- strontium titanium niobium oxide Sr2TiNbO6 (No. 87), Sc substituting for Sr, 1 in 6: AM05 (remark: doubtful: it includes the strain energy of another functional's geometry) substitution energy 1.80 eV
- Ti4GeSi7 (No. 5), Ta substituting for Ti (site 2 of 3), 1 in 8: PET-OMat-S (machine-learned potential) substitution energy 0.24 eV